First-principles data

When the In0.375Ga0.625As0.625P0.375/Al0.5625In0.4375P interface, strained to GaAs (001) is calculated with HSE06 with spin–orbit coupling, the conduction band lineup (Al0.5625In0.4375P measured from In0.375Ga0.625As0.625P0.375) is 0.189 eV, the valence band lineup (In0.375Ga0.625As0.625P0.375 measured from Al0.5625In0.4375P) is 0.735 eV, the computed band gap of In0.375Ga0.625As0.625P0.375 is 1.25 eV and the computed band gap of Al0.5625In0.4375P is 2.18 eV.

When I in Ag at 750 K is calculated with r2SCAN, the GB segregation free energy is -0.631 eV, the lowest site segregation energy ΔE_seg is -0.850 eV and the solute relaxation volume is 17.1 Å3.